| Crystal | Space group | Functional | Result |
|---|---|---|---|
| orthorhombic La<sub>3</sub>AgAu | Cmcm | DFT (r2SCAN) | electron occupation of the 5d subshell per gold atom 9.5; DOS-weighted average of E − E<sub>F</sub> over occupied Au 5d states -4.77 eV |
| rhombohedral Ag<sub>3</sub>Pd<sub>3</sub>Se<sub>8</sub> | R-3m | DFT (r2SCAN) | imaginary dielectric function ε<sub>2</sub> (interband only) at 0.5 eV 33; imaginary dielectric function ε<sub>2</sub> (interband only) at 0.75 eV 25; imaginary dielectric function ε<sub>2</sub> (interband only) at 1 eV 23; imaginary dielectric function ε<sub>2</sub> (interband only) at 1.25 eV 18; imaginary dielectric function ε<sub>2</sub> (interband only) at 1.5 eV 18; imaginary dielectric function ε<sub>2</sub> (interband only) at 2 eV 17 |
| Tl6NpCl12 | P-1 | r²SCAN+U | abs(m<sub>spin</sub>) on Np (SOC) 2.73 Bohr magnetons |
| monoclinic CsLiCdBr<sub>4</sub> | P2<sub>1</sub>/m | r²SCAN+rVV10 | electron mass parallel to the b-axis 0.41 m₀; effective mass of electrons in the [101] direction 0.46 m₀; electron effective mass at 19° from [10−1] 0.55 m₀ |
| rhombohedral La<sub>2</sub>FeAlO<sub>6</sub> | R-3 | hybrid DFT (HSE06) | calculated band-gap energy 3.72 eV |
| Ti2Ge | P63/mmc | DFT (r2SCAN) | Ti 3d partial density of states at the Fermi level per eV per Ti atom 0.11; Ge 4s partial density of states at the Fermi level per eV per Ge atom 0.003; Ge 4p partial density of states at the Fermi level per eV per Ge atom 0.011 |
| orthorhombic Ta<sub>3</sub>NiRu<sub>2</sub> | Cmmm | DFT (r2SCAN) | reflectivity at 450 nm 52 %; reflectivity at 550 nm 52 %; reflectivity at 633 nm 53 %; reflectivity at 650 nm 53 % |
| NiCo8S8 | Fm-3m | DFT (r2SCAN) | electronic density of states at the Fermi level N(E<sub>F</sub>) 0.40 per eV per atom |